Task: estimate the optB88-vdW result for CaIrO3-type ZnGeO3.
Answer: volume 9.8 A^3/atom

Task: estimate the MACE-MPA-0 (machine-learned potential) result for SrAuGa6 [P4/mmm].
Answer: lowest Γ-point phonon frequency excluding acoustic modes (imaginary reported as negative) 48.88 cm^-1

Q: What does r2SCAN+rVV10 give for orthorhombic NbPt2 [Immm, no. 71]?
A: The theoretical energy gap is 0.00 eV.

Q: What does PBEsol give for tetragonal Ba2Ni4In3Ga [P-4m2, no. 115] (on the lattice of Ba2Pt4In3Ga) (remark: doubtful)?
A: The near-Fermi-level density of states (DOS, window half-width ≈ 0.2 eV) is 0.824 states/eV per atom.